Mo2S3Te in Cm
functional: PBE+D3(BJ)
remark: doubtful
CBM effective mass: 0.62 m0

SnZnO₃ in C2/m
functional: DFT-PBE
CBM effective mass: 0.21 m0

Nb₂SeS₃Br₄ in Cm, 2D sheet, 3 layers
functional: PBE+D3(BJ)
CBM effective mass: 1.10 m0

GaAl₃As₂Sb₂ in Pmm2
functional: PBE+D3(BJ)
remark: doubtful
CBM effective mass: 0.09 m0

Ti₂Tl₂AsPSe₁₀ in Cm
functional: AM05
remark: doubtful
CBM effective mass: 0.85 m0

ZnSrBaTeO₆ in F-43m
functional: DFT-PBEsol
CBM effective mass: 0.22 m0

SnGaAlCd₃O₈ in Cm
functional: revTPSS
CBM effective mass: 0.17 m0

Ta₂ScYO₈ in P2
functional: DFT-PBE
remark: doubtful
CBM effective mass: 2.63 m0

monoclinic Li₂CO₃
functional: DFT-PBE
CBM effective mass: 1.86 m0

Li₈H₆O₆BrCl in Pm
functional: r2SCAN+D3(BJ)
CBM effective mass: 0.57 m0

Sb₂SeTe₂ in R3m
functional: rev-vdW-DF2
remark: doubtful: the gap is so narrow that the bands may be inverted
CBM effective mass: 0.19 m0

K₂SeS₂ in Cmc2₁
functional: PBE+D4
CBM effective mass: 0.58 m0